Simulation summary

- LaSb2 in P21/c: r2SCAN+rVV10 average Bader volume per La atom 23.7 Å3, average Bader volume per Sb atom 34.4 Å3
- W2CoIr5 in Amm2: r2SCAN meta-GGA bulk modulus K 347 GPa
- Sr5Cr3O12F in P63: r2SCAN+U average Bader volume per Sr atom 16.9 Å3, average Bader volume per Cr atom 7.6 Å3, average Bader volume per O atom 16.0 Å3, average Bader volume per F atom 19.2 Å3
- K2SbF5 in Cmcm: r2SCAN meta-GGA average Bader volume per K atom 19.3 Å3, average Bader volume per Sb atom 18.8 Å3, average Bader volume per F atom 15.6 Å3
- Ba3PtAu in C2/m: r2SCAN meta-GGA Ba 5d projected DOS at the Fermi level (states/eV per Ba atom) 0.69, Pt 5d projected DOS at the Fermi level (states/eV per Pt atom) 0.094, Au 5d projected DOS at the Fermi level (states/eV per Au atom) 0.026
- AcH2I3 in C2/m: r2SCAN+rVV10 average Bader volume per Ac atom 27.8 Å3, average Bader volume per H atom 10.9 Å3, average Bader volume per I atom 56.8 Å3
- FeNiPt2 in Cmmm: r2SCAN meta-GGA magnitude of the Fe spin magnetic moment with spin-orbit coupling 3.38 μB, magnitude of the Ni spin magnetic moment with spin-orbit coupling 0.97 μB, magnitude of the Pt spin magnetic moment with spin-orbit coupling 0.42 μB, total spin magnetic moment with spin-orbit coupling 4.99 μB per formula unit
- Am(SO4)2·4H2O in Fddd: r2SCAN+rVV10 avg. Bader charge (Am) 2.64 e, avg. Bader charge (H) 0.66 e, avg. Bader charge (S) 4.10 e, avg. Bader charge (O) -1.34 e
- K2ZrI6 in R-3: r2SCAN+rVV10 K 3p PDOS per atom integrated over occupied states 6.0, occupied K 3p band centre relative to the VBM -13.09 eV, Zr 4d PDOS per atom integrated over occupied states 2.6, I 5p PDOS per atom integrated over occupied states 5.4, occupied I 5p band centre relative to the VBM -1.44 eV
- Ti8NiRh3 in P4/mmm: r2SCAN meta-GGA interband part of Im ε(ω) at a photon energy of 3 eV 15, interband part of Im ε(ω) at a photon energy of 5 eV 10
- LaW4O12 in Im-3m: r2SCAN+U heat of formation -2.42 eV per atom
- Au2Zn5 in C2/c: r2SCAN meta-GGA interband part of Im ε(ω) at a photon energy of 3 eV 10, interband part of Im ε(ω) at a photon energy of 5 eV 3.8